r2SCAN on r2SCAN+rVV10 geometries gives a surface Ru atom (bonded to O and 9 Ru, and to C of the adsorbate; 1.0 Å below the adsorbate-free surface's top heavy atom; one of 2 alike) beside reacted ZnEt2 (split into C2H5Zn (on Ru) and C2H5 (on Ru)) on (2×2)-O/Ru(0001) (0.25 ML, hcp hollow) (coverage 0.57 × 10¹⁴ cm⁻²) (remark: other products may be lower) a Bader charge of Ru (ground state) of 0.31 e, a Bader charge of Ru (with the core hole, counting its charge) of -0.02 e and a range of the initial-state Ru 3d5/2 shifts over the like atoms (highest less lowest) of 0.08 eV. PBEsol on HSE06 geometries predicts that N on O's site next to S on O's site in wurtzite ZnO (space group P63mc) (charge +2, spin 1/2, about C1 symmetry, nucleus: O with 4 Zn at 1.96 to 1.99 Å, 3.05 Å from the atom with the most spin) has an isotropic ¹⁷O hyperfine coupling a of -6.26 MHz, an axial ¹⁷O hyperfine coupling b (A∥ = a + 2b) of -5.31 MHz, a quadrupole coupling eQVzz/h of ¹⁷O of -0.48 MHz and a net spin on the atom (in its Voronoi cell) of 0.033 electrons. LAK on r2SCAN geometries gives a Zn atom (bonded to 4 O at 1.89 to 2.09 Å) in amorphous phase of In-Ga-Zn-O with 2:1:2 cation stoichiometry (quenched sample no. 6, free of defects) (remark: such values missed their lab check; a learned potential made the glass) a quadrupole coupling C_Q of ⁶⁷Zn of 21.4 MHz. HISS predicts that near-interface H interstitial in GeO2/Ge(001) (5.0 Å into the amorphous GeO2 from interface 1, bonded to 1 O at charge +1, bonded to 1 O at charge -1, Fermi level at the VBM of Ge, against H2 molecules) (remark: one site in one model; the H stays a proton, with its electrons on the stack's own atoms; not converged with the cell's size; not checked against measurements) has a formation energy (charge 0) of 0.37 eV. r2SCAN gives O at an interstitial site in amorphous Ga-Zn oxide (Ga:Zn = 1:1 at. ratio) (charge -2, as an oxide ion, with O bonded to Ga at 1.91 Å, Zn at 1.99 Å, Zn at 2.00 Å, Zn at 2.12 Å) (remark: a learned potential made the glass) a highest harmonic wavenumber of the defect's atoms, with the host held of 532 cm-1 and a Bader charge of that O of -1.29 e. harmonic transition-state theory on r2SCAN+rVV10//rev-vdW-DF2 gives the reaction Zr(N(CH3)2)(Cp)* → Zr(N(CH3)2)* + (Cp)* on Al-terminated D023-ZrAl3(110) (remark: the same calculation in rev-vdW-DF2 missed its lab check on barriers) a log10 of the forward rate constant in s⁻¹ (200 °C) of -11.1, a log10 of the forward rate constant in s⁻¹ (300 °C) of -6.6, a log10 of the forward rate constant in s⁻¹ (400 °C) of -3.5 and a log10 of the backward rate constant in s⁻¹ (300 °C, per site at unit coverages) of 6.9. HSE06+D3(BJ)//r2SCAN+rVV10 predicts that Mn_6 on bare Si(100)-p(2×2) featuring buckled surface dimers, no passivation (unreacted on the surface) (remark: the same calculation in r2SCAN+rVV10 missed its lab check; an atom lies within the surface; the program warned about an electronic state; the flat form isn't level) has an energy of the heaped or upright form less the flat-lying form of 0.78 eV. r2SCAN+rVV10 on rev-vdW-DF2 geometries gives an ordered monolayer of the amine C4H11N (R-NH2 → RNH2*, R = butyl) on clean Ag(111) (remark: this kind of calculation missed its lab check; at one density or more, not every molecule is bonded to the surface) a packing density with the lowest energy per molecule (out of 3.97, 4.63 and 5.56) of 3.97 molecules/nm². r2SCAN on r2SCAN+rVV10 geometries predicts that a surface Hf atom (bonded to 6 O, and to O of the adsorbate; 1.3 Å below the adsorbate-free surface's top heavy atom) beside intact adsorbed H2O2 on HfO2(-111) (monoclinic, clean surface) (coverage 0.76 × 10¹⁴ cm⁻²) (remark: at best metastable, as a reacted form is lower) has a Bader charge of Hf (ground state) of 2.64 e and a Bader charge of Hf (with the core hole, counting its charge) of 2.77 e. transition-state theory on RPBE with PBEsol's prefactor predicts that a single Co adatom at a close-packed step of Rh(100) (remark: the same calculation in r2SCAN+rVV10 missed its lab check on barriers) has a rate per path of hopping on the terrace (25 °C) of 0.076 s⁻¹, a rate per path of hopping on the terrace (100 °C) of 42 s⁻¹, a rate per path of hopping on the terrace (250 °C) of 57000 s⁻¹ and a rate per path of hopping on the terrace (400 °C) of 3.1e+06 s⁻¹. ωB97M-V/SMD//B3LYP-D4 with 12 explicit outer waters predicts that the ligand substitution [Zr(OH)2(H2O)6]²⁺ + C3H4O4 ⇄ [Zr(C3H3O4)(OH)(H2O)4]²⁺ + 3 H2O in aqueous medium (ligand, in any protonation state: malonate) (remark: not checked against measurements, and ωB97M-V/SMD's mean absolute error on binding constants is 2.5 log units) has a log10 of the equilibrium constant at 25 °C of 2.8 and a standard Gibbs energy of reaction at 25 °C of -16.0 kJ/mol. HSE06 gives Al on Si's site next to Sc on Si's site in 4H-SiC (space group P63mc) (in its lowest form at each charge) (remark: the spin is unsure; not checked against measurements) a relaxation volume (charge 0) of 12.3 Å³, a slope of the formation energy with tensile biaxial strain in the (001) plane (charge 0) of -391 meV/%, a slope of the formation energy with tensile strain under uniaxial stress along [100] (charge 0, minimum over orientations) of -155 meV/% and a slope of the formation energy with tensile strain under uniaxial stress along [100] (charge 0, maximum over orientations) of -153 meV/%. transition-state theory on HSE06-D3(BJ)//r2SCAN+rVV10 with a ωB97M-V cluster correction gives the reaction N-H* + BCl3 → N-BCl2* + HCl (first ligand exchange) on SiO2(101) (α-cristobalite, 4.9 NH2/nm²) (slab area 1.63 nm² per cell) (remark: r2SCAN+rVV10 missed its lab check on barriers; the products lie above the transition state; the surface is metastable, as it has a lower form) a log10 of the rate constant of crossing the barrier in s⁻¹ (from the adsorbed state, 100 °C) of 3.4, a log10 of the rate constant of crossing the barrier in s⁻¹ (from the adsorbed state, 200 °C) of 5.4, a log10 of the rate constant of crossing the barrier in s⁻¹ (from the adsorbed state, 300 °C) of 6.7 and a log10 of the rate constant of crossing the barrier in s⁻¹ (from the adsorbed state, 400 °C) of 7.7. DD-r2SCAN predicts that the In_{Ga}–N_{i} complex in wurtzite gallium nitride (space group No. 186) (spin-polarized, total moment 2 μB at charge state +1 and 1 μB at charge state 0, not the lowest-energy structure but a metastable one at charge state 0) (remark: the pair isn't bound at some charges; such barriers missed their lab check, and real ones can be far lower) has a classical capture barrier from the configuration-coordinate curves (hole capture at charge 0) of 0.49 eV and a Marcus capture barrier (hole capture at charge 0) of 0.39 eV. transition-state theory on HSE06-D3(BJ)//r2SCAN+rVV10 predicts that the reaction Ga(CH3)3(g) → Ga(CH3)2* + CH3* (dissociative adsorption; Ga(CH3)2 goes to the P atom and CH3 to the In atom) at two bonded surface atoms (bare In and bare P) on adsorbate-free InP(111)A in its (2×2) phase (periodic surface cell, 1.80 nm²) (remark: r2SCAN+rVV10 missed its lab check on barriers) has a log10 of the rate of crossing the barrier in s⁻¹ (from the gas at 1 Torr, per free site, 400 °C) of 4.4, a log10 of the rate of crossing the barrier in s⁻¹ (from the gas at 1 Torr, per free site, 550 °C) of 3.5, a log10 of the rate of crossing the barrier in s⁻¹ (from the gas at 1 Torr, per free site, 700 °C) of 2.9, a log10 of the rate constant of crossing the barrier in s⁻¹ (from the adsorbed state, 400 °C) of 10.3, a log10 of the rate constant of crossing the barrier in s⁻¹ (from the adsorbed state, 550 °C) of 10.6 and a log10 of the rate constant of crossing the barrier in s⁻¹ (from the adsorbed state, 700 °C) of 10.7. DD-PBE0 on HSE06 geometries predicts that the N_{O}–Zn_{In} complex in bixbyite indium(III) oxide (charge +2, spin 1, on the In site with 6 O at a mean 2.19 Å, about C1 symmetry, nucleus: O with 1 N at 1.26 Å, 1.26 Å from the atom with the most spin) has an isotropic ¹⁷O hyperfine coupling a of -25.8 MHz, an axial ¹⁷O hyperfine coupling b (A∥ = a + 2b) of 26.2 MHz, a quadrupole coupling eQVzz/h of ¹⁷O of -7.43 MHz and a net spin on the atom (in its Voronoi cell) of 0.575 electrons. HISS predicts that interstitial H near the HfO2/In-terminated InP(001) interface (4.3 Å into the amorphous HfO2 from interface 1, the upper cation-terminated (001) face of InP against HfO2, bonded to 1 O at charge +1, bonded to 3 Hf at charge -1) (remark: one site in one model; shallow levels aren't counted; includes a wider rearrangement of the stack) has a stable charge across the gap of InP of 1 e. PBEsol at r2SCAN's lattice predicts that the Al_{Sn}–N_{O} complex in rutile tin dioxide (space group No. 136) (C1-symmetric defect with net charge +4) (remark: the defect has a further local mode, which wasn't calculated) has a mean distance from N to 2 O neighbours (for the defect's N) of 1.271 Å and a mean distance from Al to 3 O neighbours (for the defect's Al) of 1.764 Å. r2SCAN+rVV10 gives the etch step (*N)3Si(NH2) + HCl(g) → (*N)2SiCl(NH2) + *NH (HCl breaking the Si-N back bond) on β-Si3N4(10-10) with NH2 and NH coverages of 4.5 and 4.5 nm⁻² (supercell cross-section 1.32 nm²) (remark: the saddle covers only a later part of the step) a change in the cell's outward dipole (at the transition state, from the surface before the step) of -0.31 e Å. LAK on r2SCAN geometries gives an O atom (bonded to 2 In and 1 Zn; 3.25 Å from the defect) at interstitial H (charge -1; as a hydroxyl; nearest metals Zn at 2.4 Å, Zn at 2.4 Å, Ga at 2.8 Å, In at 2.9 Å and Ga at 3.0 Å) in amorphous phase of In-Ga-Zn-O with 2:1:1 cation stoichiometry (remark: such values missed their lab check; a learned potential made the glass; it may ionize in a larger cell; metals trap two of the electrons, and in HSE06 such forms are almost never as stable as charge +1) a quadrupole coupling C_Q of ¹⁷O of 4.59 MHz. B3LYP-D4/C-PCM with no outer waters gives the water-solvated [Pb(H3SiO4)2(H2O)2] complex (distorted seesaw, singlet, ligand bound by 2 O, protonated at O ×6; ligand, in any protonation state: silicate) a highest harmonic wavenumber of 3821 cm-1. LAK on r2SCAN geometries gives an O atom (bonded to 2 In and 2 Zn at 2.01 to 2.21 Å) in non-crystalline In-Zn oxide of metal composition In:Zn = 1:3 (quenched sample no. 5, free of defects) (remark: such values missed their lab check; a learned potential made the glass) a quadrupole coupling C_Q of ¹⁷O of 1.66 MHz. HSE06 on r2SCAN geometries predicts that an O atom (bonded to 3 In; to 4 In without the defect; 3.08 Å from the defect) at interstitial H (charge -1; as H on metal; nearest metals In at 1.8 Å, In at 2.3 Å, In at 2.4 Å, In at 3.6 Å and In at 3.7 Å) in non-crystalline In-Zn oxide of metal composition In:Zn = 5:1 (remark: such values missed their lab check; a learned potential made the glass; usually not the lowest form at this charge; includes a lasting rearrangement of the glass) has a quadrupole coupling C_Q of ¹⁷O of 4.35 MHz. HSE06 on r2SCAN geometries predicts that an O atom (of a hydroxyl; neighbours Zn at 2.06 Å (which has 4 O), Zn at 2.15 Å (4 O), In at 2.25 Å (6 O); H at 0.973 Å; 0.97 Å from the defect) at interstitial H (charge +1; as a hydroxyl; nearest metals Zn at 2.4 Å, Zn at 2.5 Å, In at 2.6 Å, Ga at 2.6 Å and Ga at 2.8 Å) in amorphous phase of In-Ga-Zn-O with 4:1:1 cation stoichiometry (remark: such values missed their lab check; a learned potential made the glass) has a quadrupole coupling C_Q of ¹⁷O of -5.62 MHz and a field-gradient asymmetry η of 0.08.